When F substituting for O (site 2 of 3) in Bi3GaO6 (space group P21/c) (1 in 24) is calculated with r2SCAN meta-GGA (remark: doubtful: it includes the strain energy of another functional's geometry), the energy of substitution is -0.66 eV.

We ran SevenNet-0 (machine-learned potential) on Pt_Cu in PdCu2In (space group P4/mmm) (1 in 16) and found that its energy of substitution is -0.56 eV.

We ran MS-B86bl on CuPt2NiAl4 (space group Pmmm) and found that its average DOS within approximately ±0.4 eV of the Fermi level is 0.296 states/eV per atom and its energy of mixing ΔE_mix (reference states: Pt3NiAl4 and Cu3NiAl4, both in space group P4/mmm) is -17.54 meV per atom.

When a neutral Mn vacancy in a sheet of MnAsSe4 (36-atom cell) is calculated with r2SCAN meta-GGA, the height difference Δz between the highest and lowest atoms is 3.000 angstrom, the mean outward relaxation of the nearest neighbours around the defect is 0.154 angstrom and the displacement d_max of the most displaced host atom is 0.251 angstrom.

We ran r2SCAN+D3(BJ) on In2SeS4 (space group C2/m) and found that its CBM effective mass is 0.33 mₑ.

When Te_S in RbTlS2O8 (space group R32) (1 in 8) is calculated with DD-RSH-CAM, the calculated maximum gap around the Fermi energy is 6.081 eV and the calculated HOMO-LUMO energy gap ΔE_HL is 6.081 eV.

We ran DFT-LDA on a (11-20) slab of LaScO3 (space group P-6m2) (11.9 Å film) (remark: doubtful: it includes the strain energy of another functional's geometry) and found that its γ_surf is 1.75 J/m^2.

When neutral Vac_Zr in ordered Zr0.5Ti0.5Au3 (space group C2/m) (32-atom cell) is calculated with HSE06 hybrid DFT, the average DOS within approximately ±0.4 eV of the Fermi level is 0.462 states/eV per atom.

We ran HSE06 hybrid DFT on the (11-20) surface of MgSnF6 (space group R-3) (13.3 Å film) and found that its ⟨d_NN⟩ is 1.952 angstrom, its z_max − z_min of the slab's atomic positions is 13.19 angstrom and its closest atom–atom distance is 1.891 angstrom.

We ran HISS on CoNi2 (space group Immm) and found that its calculated band gap is 0.00 eV.

When a (001) slab of HfAg (space group P4/nmm) (19.6 Å film) is calculated with DFT-LDA (remark: doubtful: it includes the strain energy of another functional's geometry), the γ_surf is 2.91 J/m^2.

We ran r2SCAN meta-GGA on the (10-10) surface of Mg3PtAl3Ge2 (space group P-62m) (5.8 Å film) and found that its γ_surf is 1.05 J/m^2.